Calculations on a WSSe homobilayer with atomic sequence S-W-Se-Se-W-S from the bottom, stacked midway between AbA BcB and AbA CaC (compressive normal stress of 4 GPa across the layers, letters run bottom to top, capital letters denote anions) with rev-vdW-DF2 (remark: not checked against measurements; sensitive to the choice of valence shells) yield a generalised stacking-fault enthalpy measured from the AbA BcB registry of 37.91 meV per unit cell and an interlayer distance between facing atomic planes of 2.994 Å.